Simulation summary

HSEsol predicts that SrMg15Te8S8 (No. 5) has a magnetic moment of 0.00 μB/atom.

r2SCAN+rVV10 gives Sr7Au3 (No. 186) a magnetic moment of 0.00 μB/atom.

r2SCAN+rVV10 gives TiNbB4 (No. 191) a magnetic moment of 0.00 μB/atom.

r2SCAN+rVV10 gives MnNb3Se6 (No. 182) a magnetic moment of 0.43 μB/atom.

HSE06+D3 gives ReTe2 (No. 2) a magnetic moment of 0.00 μB/atom.

r2SCAN meta-GGA predicts that Fe2Co2Al (No. 139) has a magnetic moment of 1.63 μB/atom.

r2SCAN+rVV10 gives CuMgGaTe3 (No. 8) a magnetic moment of 0.00 μB/atom.

r2SCAN meta-GGA predicts that scheelite-type AgTcO4 (No. 88) has a magnetic moment of 0.00 μB/atom.

r2SCANh gives Be15CdSi16As16P16 (No. 1) a magnetic moment of 0.00 μB/atom.

r2SCAN+rVV10 gives LiSr2Cu2O2Se2 (I4/mmm) a magnetic moment of 0.00 μB/atom.

r2SCAN meta-GGA predicts that skutterudite CoAs3 has a magnetic moment of 0.00 μB/atom.

r2SCAN meta-GGA gives beta-Rb2CO3 (Pnma) a magnetic moment of 0.00 μB/atom.

HSE06+D3 gives ordered MgTe0.75S0.25 (No. 25) a magnetic moment of 0.00 μB/atom.

r2SCAN+rVV10 predicts that SrHgSiSe4 (No. 40) has a magnetic moment of 0.00 μB/atom.

r2SCAN meta-GGA gives Zr6Ni2N (C2/m) a magnetic moment of 0.00 μB/atom.

r2SCAN+rVV10 gives ordered MgSe0.8S0.2 (No. 71) a magnetic moment of 0.00 μB/atom.

r2SCAN meta-GGA predicts that ordered Hg0.4Cd0.4Zn0.2Se (No. 119) has a magnetic moment of 0.00 μB/atom.

r2SCAN meta-GGA gives K4BaNb5O15 (No. 12) a magnetic moment of 0.00 μB/atom.

r2SCAN meta-GGA predicts that Sc2TiN3 (Immm) has a magnetic moment of 0.00 μB/atom.

As measured, Mn0.5Zn0.5Fe2O4 (alloy, spinel, Fd-3m) has a saturation moment per atom of 1 μB. HSE06 hybrid DFT predicts that ZnMnFe4O8 (No. 216) has a magnetic moment of 1.07 μB/atom.

r2SCAN+rVV10 gives Pd2TlTe (Pbcm) a magnetic moment of 0.00 μB/atom.

HSE06 hybrid DFT predicts that BaGeTeO6 (No. 188) has a magnetic moment of 0.00 μB/atom.

r2SCAN meta-GGA gives LaMgIn5 (No. 123) a magnetic moment of 0.00 μB/atom.

r2SCAN meta-GGA predicts that MgGaF5 (No. 2) has a magnetic moment of 0.00 μB/atom.